{"formula": "intermediate in the aqueous oxidation of the Si-Sn bond of SiH2(OH)-SnH3 (a cluster model of SiGeSn) by HO2⁻", "case": "3 further explicit waters, etchant at 1 mol/L, multistep oxidation; at this point: adduct", "xc": "ωB97M-V/SMD//B3LYP-D4", "Wiberg bond order between the central Si and the leaving Sn": 0.45, "intrinsic atomic orbital (IAO) charge on the Si center [e]": 1.17, "q_IAO(leaving Sn) [e]": 0.04}